- β-Si3N4 (space group P63/m), Ti on Si's site next to interstitial H, charge -2, Cs symmetry, local vibrational mode: the highest of 7: r²SCAN fractional contribution of the defect's hydrogen atom to the kinetic energy of the mode 0.96, mode kinetic energy fraction on N at 2.12 Å from the defect's H 0.02, angle between the c axis and the displacement of the defect H atom 89 °
- α-Al2O3 (space group R-3c), C on O's site next to Si on Al's site, charge -1, C1 symmetry, local vibrational mode: the highest of 2, mainly a stretch of Si-C: r²SCAN fractional contribution of the defect's carbon atom to the kinetic energy of the mode 0.82, fractional contribution of the defect's silicon atom to the kinetic energy of the mode 0.11, mode kinetic energy fraction on Al at 1.86 Å from the defect's C 0.02, angle between the c axis and the displacement of the defect C atom 53 °